Computed values

## α-cristobalite SiO2(101) with 4.9 OCH3 per nm², surface O atom (bonded to Si, and to Al of the adsorbate; 1.3 Å below the adsorbate-free surface's top heavy atom) beside reacted AlMe3 (split into C2H6Al (on O) and C2H6 (with CH3 from the slab, with no bond to the surface)), coverage 0.61 per nm²
r2SCAN ΔSCF on r2SCAN+rVV10 geometries results
remark: its lab check passed, but had no case like this; other products may be lower
core-level O 1s binding energy (from the vacuum level of the adsorbate-free surface, calibrated to one measured line): 535.47 eV
core-level O 1s binding-energy shift (relative to the substrate's own line): -1.38 eV
initial-state part of the O 1s shift (relative to the substrate's own line): -1.26 eV
final-state (screening) part of the O 1s shift (relative to the substrate's own line): -0.12 eV

## zinc-blende Si0.5Ge0.5 (F-43m), Se substituting for Si, an ordered alloy, charge +1, spin 1/2, about Td symmetry, nucleus: Ge with 4 Si at 2.40 Å, 6.6 Å from the atom with the most spin, mean of 12 alike
r2SCAN on HSE06 geometries results
remark: the isotropic part lacks core polarization
isotropic ⁷³Ge hyperfine coupling a: -2.52 MHz
axial ⁷³Ge hyperfine coupling b (A∥ = a + 2b): 0.00 MHz

## polar orthorhombic hafnium oxide (Pca21), Ta-Y pair (Ta_Hf–Y_Hf), charge -1, spin 1/2, about C1 symmetry, nucleus: Hf with 7 O at 2.04 to 2.24 Å, 3.47 Å from the atom with the most spin
r2SCAN on HSE06 geometries results
remark: hardly checked against measurements for such a metal; the electron may be partly the host's own; the isotropic part lacks core polarization
isotropic ¹⁷⁷Hf hyperfine coupling a: 9.12 MHz
axial ¹⁷⁷Hf hyperfine coupling b (A∥ = a + 2b): -0.30 MHz

## amorphous Ga2O3, O atom (bonded to 3 Ga; 2.60 Å from the defect) at interstitial H (charge -1; as H on metal; nearest metals Ga at 1.6 Å, Ga at 2.3 Å, Ga at 3.0 Å, Ga at 3.1 Å and Ga at 3.2 Å)
HSE06 on r2SCAN geometries results
remark: such values missed their lab check; a learned potential made the glass; usually not the lowest form at this charge
quadrupole coupling C_Q of ¹⁷O: 5.52 MHz

## ruthenium (P63/mmc), Re randomly substituted for Ru, 25.0 defects per 100 lattice sites, static lattice, directionally averaged
r2SCAN + Kubo-Greenwood on PBEsol geometries results
residual resistivity: 13.3 μΩ cm
residual resistivity per defect concentration: 0.53 μΩ cm per % of sites

## reaction Ir(hfac)(CO)2* → Ir(hfac)(CO)* + CO* on Ir(211) precovered with 7.7 NH per nm², 1.82 nm² cell, hfac: hexafluoroacetylacetonate
harmonic transition-state theory on optB88-vdW//rev-vdW-DF2 results
remark: the same calculation in rev-vdW-DF2 missed its lab check on clean surfaces' barriers; may be too fast, as any rise to the separated fragments isn't counted
log10 of the reaction probability per collision from the gas (300 °C, if the layer doesn't block it): 0.0

## ordered Hf0.5Zr0.5O2 (Pc), C-Sc pair (C_O–Sc_Hf), polar orthorhombic phase, Hf and Zr in alternate (001) planes, charge 0, spin 1/2, on the O site with 2 Hf and 1 Zr at a mean 2.11 Å, about C1 symmetry, nucleus: Hf with 6 O at 2.09 to 2.39 Å and 1 C at 2.23 Å, 2.23 Å from the atom with the most spin
HSE06 results
remark: this charge is never the stable one; the isotropic part lacks core polarization
isotropic ¹⁷⁷Hf hyperfine coupling a: 211 MHz
axial ¹⁷⁷Hf hyperfine coupling b (A∥ = a + 2b): 16.6 MHz

## anatase (titanium dioxide), Co substituting for Ti, charge -1, spin 2, about Cs symmetry, nucleus: Co with 6 O at 1.88 to 2.09 Å, part of the defect and with the most spin
HSE06 results
remark: transition-metal guests' couplings missed their lab check; the orbital term is left out, and may be large
principal ⁵⁹Co hyperfine value (smallest in size): -68.7 MHz
principal ⁵⁹Co hyperfine value (middle in size): -211 MHz
principal ⁵⁹Co hyperfine value (largest in size): -214 MHz
core-polarization part of the isotropic ⁵⁹Co hyperfine coupling: -208 MHz